Computed values

| Compound | Symmetry | experiment | Theory | Enthalpy of formation [eV atom⁻¹] |
|---|---|---|---|---|
| monticellite (CaMgSiO4) | Pnma | formation enthalpy = -2251 kJ/mol (monticellite, 298 K) | r2SCAN | -3.23 |
| thortveitite-type Cd2As2O7 | - | - | r2SCAN | -1.42 |
| La4B2N5 | C2/m | - | r2SCAN | -1.53 |
| Ba3Al3N5 | P-1 | - | r2SCAN | -1.18 |
| IrTaO4 | I41md | - | HSE06 | -1.97 |
| LaGe | Pnma | - | PBEsol | -0.87 |
| Ag2ZnSnTe3Se | Cm | - | r²SCAN+rVV10 | -0.25 |
| GdCdGa | P-62m | - | r2SCAN | -0.57 |
| Rb3Se5 | P1 | - | r2SCAN | -0.86 |
| Li4ZrO4 | Cmcm | Li4ZrO4 (phase not stated): formation enthalpy = -567 kcal/mol (single crystal, 298 K) | r2SCAN | -2.59 |
| antifluorite Rb2O | Fm-3m | formation enthalpy = -330 kJ/mol (antifluorite, 298 K) | r²SCAN+rVV10 | -1.12 |
| Co7Ni3 | Amm2 | - | PBEsol | 0.01 |
| chalcopyrite BeSnAs2 | I-42d | - | r²SCAN+rVV10 | -0.26 |
| Ga2SbSe4 | P4/nnc | - | r²SCAN+rVV10 | -0.57 |
| MnAl4 | I4/m | MnAl4 (phase not stated): formation enthalpy = -20.6 kcal/mol, or -0.179 eV/atom (298 K) | r2SCAN | -0.15 |
| ordered Mg0.25Cd0.75Se | I-42m | - | r2SCAN | -0.94 |
| Mg2Zn3SeS4 | Cm | - | r²SCAN+rVV10 | -1.20 |
| Ba3MgTaNbO9 | P3m1 | - | r2SCAN | -3.26 |
| Sr2ZnAl | R3m | - | r²SCAN+rVV10 | -0.20 |
| LiPd3In4 | R-3m | - | r2SCAN | -0.53 |
| alpha-Ga4GeO8 | C2/m | - | r2SCAN | -2.02 |
| MgCr2Nb2S8 | Imm2 | - | r2SCAN | -1.19 |
| KNaSe | Pnma | - | r²SCAN+rVV10 | -1.32 |
| Mg2Ru3O8 | C2/m | - | r2SCAN | -1.64 |
| GaAs | I4/mmm | GaAs (F-43m): formation enthalpy = -17 kcal/mol (298 K) | r2SCAN | 0.01 |
| Ti5Co6In | P-3m1 | - | r2SCAN | -0.37 |
| GaAl2P3 | P3m1 | - | r²SCAN+rVV10 | -0.66 |
| NaS2 | I-42d | formation enthalpy = -410 kJ/mol for Na2S4 (298.15 K) | r2SCAN | -0.71 |
| AlTi2O5 | C2/m | - | r2SCAN | -3.25 |
| Sr3Sc4O9 | R3 | - | r2SCAN | -3.53 |
| Zr8C4N3 | C2/m | - | r²SCAN+rVV10 | -1.43 |
| Ni2ZnSi2 | P-3m1 | - | r2SCAN | -0.38 |